Calculated properties

Calculations on the V_{Sb}–H_{i} complex in GaSb (gallium antimonide) (charge 0, Cs symmetry, local vibrational mode: the 3rd highest of 3, a bend or wag of H across its bond to Ga) with HSE06 at r²SCAN's lattice yield a harmonic frequency calculated in the 64-atom host supercell with one k-point of 494 cm-1. With r²SCAN+rVV10, we obtain for the band of the symmetric Ru-C stretch of C bonded to O and Ru (mixed with the skeletal bend at CH bonded to two C and Ru; skeletal bend at C bonded to O and Ru; one mode per cell) at the reacting site after the step Ru(chd)(CO)3 → Ru(chd)(CO)2* + CO (chd = 1,3-cyclohexadiene) on α-cristobalite SiO2(101) surface with 4.9 single silanol groups per nm² (slab model with a cell area of 1.6 nm²) (remark: such values missed their lab check in r2SCAN+rVV10; the product may have lower forms) a harmonic frequency ω of 522 cm-1. With r²SCAN+rVV10, we obtain for the band of the bend of OH bonded to two Zn (the lower in wavenumber of 2 such; one mode per cell) at the reacting site after the step O-H* + O-SiH2(NEt2)* → (O)2SiH2* + HNEt2 (earlier: SiH2(NEt2)2 binds at O-H and loses NEt2 as HNEt2) on a-InGaZnO4 with 6.9 surface OH sites per nm² (slab model with a cell area of 1.2 nm²) (remark: such values missed their lab check in r2SCAN+rVV10; one small patch, and a learned potential made the glass; the product may have lower forms) a harmonic frequency ω of 599 cm-1 and a harmonic frequency ω of the deuterated analog (D for H) of 441 cm-1. With rev-vdW-DF2, we obtain for the band of the antisymmetric Mo-C stretch of C bonded to three Mo and O (mixed with the skeletal bend at C bonded to three Mo and O; one mode per cell) at the reacting site after the step Ru(dmbd)(CO)3 → Ru(dmbd)(CO)2* + CO* (dmbd = 2,3-dimethylbutadiene) on Mo(110) (clean) (slab model with a cell area of 1.1 nm²) (remark: such values missed their lab check in r2SCAN+rVV10; the product may have lower forms) a harmonic frequency ω of 298 cm-1. With RPBE at r²SCAN's lattice, we obtain for the B_{Ge}–P_{Si} complex in zinc blende Si0.5Ge0.5 (an ordered alloy, charge 0, C3v symmetry, local vibrational mode: the 2nd highest of 5) a harmonic frequency calculated in the 64-atom host supercell with one k-point of 549 cm-1. With HSE06 at r²SCAN's lattice, we obtain for the Mg_{Hf}–H_{i} complex in ferroelectric orthorhombic hafnium oxide (charge -1, C1 symmetry, local vibrational mode: the 2nd highest of 2, a bend or wag of H across its bond to O) a harmonic frequency ω of 923 cm-1. With HSE06 at r²SCAN's lattice, we obtain for Al on La's site next to interstitial H in hexagonal La2O3 in P-3m1 (charge +1, C1 but nearly Cs symmetry, local vibrational mode: the 3rd highest of 7, shared by the defect's Al and H) (remark: its lab check passed, but had no case like this) a harmonic frequency ω of 686 cm-1. With DFT (PBEsol), we obtain for the band of the antisymmetric Si-H stretch of SiH2 bonded to two Ge (one mode per cell) at the reacting site before the step SiH2* → SiH* + H* (bridging neighbouring atoms of two dimers in one row (Ge and Ge)) on (2×1)-reconstructed Si(001) with all other surface sites left bare (slab model with a cell area of 2.4 nm²) a harmonic frequency ω of 2112 cm-1. With rev-vdW-DF2, we obtain for the band of the N-H stretch of weakly hydrogen-bonded NH bonded to three Al (2 modes per cell) at the reacting site before the step O-H* + MoO2Cl2 → O-MoO2Cl* + HCl on (10-10) surface of AlN with one OH group bonded to each outermost aluminum and one hydrogen atom to each outermost nitrogen (slab model with a cell area of 0.9 nm²) an intensity-weighted mean harmonic frequency of 3220 cm-1. Calculations on the band of the Hf-O stretch of O bonded to two Al and Hf (mixed with the Al-O stretch of O bonded to two Al and Hf; one mode per cell) at the reacting site after the step O-HfCl3* + H2O → O-HfCl2(OH)* + HCl (earlier: HfCl4 binds at O-H and loses Cl as HCl) on hydroxyl-terminated α-Al2O3(0001) (15.3 μ-OH/nm²) (slab model with a cell area of 1.4 nm²) with rev-vdW-DF2 (remark: such values missed their lab check in r2SCAN+rVV10; the product may have lower forms) yield a harmonic frequency ω of 748 cm-1. With r2SCAN meta-GGA, we obtain for S on P's site next to interstitial H in zinc-blende InP in F-43m (charge 0, C3v symmetry, further mode above the host's phonon bands: the highest of 3, largest on a P with 4 In and 1 H as neighbours) (remark: the structure may be metastable in r2SCAN) a harmonic frequency ω of 355 cm-1. With r²SCAN+rVV10, we obtain for the band of the antisymmetric N-C stretch of CH3 bonded to N (one mode per cell) at the reacting site after the step N-H* + SiMe3(NMe2) → N-SiMe2(NMe2)* + CH4 on β-Si3N4(0001) covered with NH2 (6.0 nm⁻²) and NH (6.0 nm⁻²) (slab model with a cell area of 1.5 nm²) (remark: such values missed their lab check in r2SCAN+rVV10; the product may have lower forms) a harmonic frequency ω of 1185 cm-1 and a harmonic frequency ω of the deuterated analog (D for H) of 1176 cm-1. With rev-vdW-DF2, we obtain for the band of the symmetric N-H stretch of NH2 bonded to N and Rh (one mode per cell) at the reacting site after the step N2H4 → NHNH2* + H* (N2H4 dissociates at a bond to H) on Rh(111) (clean) (slab model with a cell area of 1.0 nm²) (remark: such values missed their lab check in r2SCAN+rVV10; the product may have lower forms) a harmonic frequency ω of 3246 cm-1. With rev-vdW-DF2, we obtain for the band of the wag of CH2 bonded to three Ru (one mode per cell) at the reacting site after the step Me* → CH2* + H* (earlier: Me is adsorbed alone) on Ru(0001) (clean) (slab model with a cell area of 1.0 nm²) (remark: such values missed their lab check in r2SCAN+rVV10; the product may have lower forms) a harmonic frequency ω of 675 cm-1. With r2SCAN meta-GGA, we obtain for the As_{N}–B_{Ga} complex in GaN (gallium nitride) (charge +2, C1 symmetry, local vibrational mode: the 5th highest of 8, mainly a stretch of As-B, in a phonon gap) (remark: its lab check passed, but had no case like this) a harmonic frequency ω of 467 cm-1, an ω_harm (defect B: ¹¹B → ¹⁰B) of 473 cm-1 and a harmonic LVM frequency for ¹⁵N instead of ¹⁴N at one nitrogen located 1.54 Å from the defect boron of 461 cm-1. With PBEsol at r²SCAN's lattice, we obtain for the V_{P}–H_{i} complex in GaP (gallium phosphide) (charge 0, C2v symmetry, local vibrational mode: the highest of 3) (remark: the cell may be too small; may depend on the cell's size and k-points; rough, as the stretch pulls hard on its neighbours) a harmonic frequency ω of 852 cm-1. Calculations on C on O's site next to Ge on Zr's site in monoclinic ZrO2 in P21/c (charge +2, at a 3-fold site of O, C1 symmetry, local vibrational mode: the 2nd highest of 2) with RPBE at r²SCAN's lattice (remark: its lab check passed, but had no case like this) yield a harmonic frequency ω of 1311 cm-1. Calculations on the V_{O}–H_{i} complex in anatase titanium dioxide in No. 141 (charge +1, C2v symmetry, local vibrational mode: the 2nd highest of 2) with PBEsol at r²SCAN's lattice (remark: the H fills the vacancy) yield a harmonic frequency calculated in the 72-atom host supercell with one k-point of 1033 cm-1. Calculations on the band of the symmetric Si-C stretch of CH3 bonded to Si (one mode per cell) at the reacting site after the step SiMe3(NMe2) → SiMe3* + NMe2* on Au(111) (clean) (slab model with a cell area of 1.2 nm²) with rev-vdW-DF2 (remark: such values missed their lab check in r2SCAN+rVV10; the real surface's full reconstruction is left out; the product may have lower forms) yield a harmonic frequency ω of 599 cm-1. Calculations on the band of the rock of CH3 bonded to N (the 2nd highest in wavenumber of 3 such; one mode per cell) at the reacting site before the step NMe2* + H* → HNMe2 (earlier: HNMe2 dissociates at a bond to H) on Ir(111) (clean) (slab model with a cell area of 1.0 nm²) with DFT (PBEsol) (remark: such values missed their lab check in r2SCAN+rVV10) yield a harmonic frequency ω of 1077 cm-1. Calculations on the Hf_{Ge}–Si_{Ge} complex in alpha-quartz germanium dioxide in No. 152 (charge 0, C1 symmetry, local vibrational mode: the highest of 9) with PBEsol at r²SCAN's lattice (remark: its lab check passed, but had no case like this; may lie within the host's longitudinal optical band) yield a harmonic frequency ω of 1016 cm-1. With r2SCAN meta-GGA, we obtain for Be on Ga's site next to interstitial Li in zinc-blende GaAs in F-43m (charge 0, C3v symmetry, local vibrational mode: the 3rd highest of 4, 2-fold degenerate) (remark: may depend on the cell's size and k-points) a harmonic frequency ω of 349 cm-1 and a harmonic mode frequency ω (defect Li as ⁶Li instead of ⁷Li) of 369 cm-1. Calculations on the band of the antisymmetric Hf-N stretch of N bonded to two C and Hf (mixed with the rock of CH3 bonded to N; symmetric N-C stretch of CH3 bonded to N; one mode per cell) at the reacting site after the step O-H* + Hf(NMe2)4 → O-Hf(NMe2)3* + HNMe2 on OH/H-terminated Ge(100)-(2×1) (one of each per dimer, all OH on the same side of the dimer row) (slab model with a cell area of 1.3 nm²) with DFT (PBEsol) (remark: another conformer than in r2SCAN+rVV10; the product may have lower forms) yield a harmonic frequency ω of 528 cm-1. With r2SCAN meta-GGA, we obtain for the Si_{In}–H_{i} complex in CuAu-I ordered In0.5Ga0.5As in No. 115 (In and Ga in alternate (001) planes (the real alloy is mostly random), charge 0, Cs symmetry, local vibrational mode: the 2nd highest of 5, a bend or wag of H across its bond to Si) a harmonic frequency ω of 892 cm-1, a harmonic frequency calculated in the 64-atom host supercell with one k-point of 910 cm-1 and a harmonic wavenumber with deuterium substituted for the hydrogen atom of the defect of 634 cm-1. Calculations on N on Se's site next to a vacancy of Se in 2H-WSe2 in P63/mmc (2H polytype, at the measured lattice, charge 0, C1 but nearly C3v symmetry, local vibrational mode: the highest of 3, mainly a stretch of W-N) with DFT (PBEsol) yield a harmonic frequency ω of 690 cm-1. Calculations on N on O's site next to Si on Al's site in rhombohedral LaAlO3 in R-3c (charge +4, C1 symmetry, local vibrational mode: the 5th highest of 5 found about its light atoms) with r2SCAN meta-GGA (remark: its lab check passed, but had no case like this) yield a harmonic frequency ω of 867 cm-1, an ω_harm (defect ²⁸Si → ³⁰Si) of 865 cm-1 and a harmonic vibrational frequency with the defect's ¹⁴N replaced by ¹⁵N of 854 cm-1. Calculations on the Al_{Y}–V_{O} complex in cubic yttrium oxide in No. 206 (charge +2, C1 symmetry, local vibrational mode: the highest of 3) with PBEsol at r²SCAN's lattice (remark: its lab check passed, but had no case like this; the structure may be metastable in r2SCAN) yield a harmonic frequency ω of 635 cm-1.